Simulation summary

crystal & space group & experiment & functional & remark & formation enthalpy [eV per atom] \\
\hline
O2 Sb1 & I4_1/amd & Sb2O4 (phase not stated): formation enthalpy = -907.5 kJ/mol (298 K) & SevenNet-l3i5 (machine-learned potential) & - & -1.2 \\
B5 Ga1 N3 P3 & Amm2 & - & r²SCAN+rVV10 & - & -0.2 \\
In2Ga2P3Sb & P3m1 & - & PBE & doubtful: it includes the strain energy of another functional's geometry & -0.2 \\
Hf1 S8 Ti1 Zr2 & P-42m & - & r²SCAN & doubtful: it includes the strain energy of another functional's geometry & -1.5 \\